Compound	System	Method	Bader charge of Co (ground state) [e]
sapphire (Al2O3)	Co_i, charge -1, atom: Co with 3 O at 1.83 to 2.24 Å and 4 Al at 2.07 to 2.32 Å, part of the defect	r²SCAN	-0.69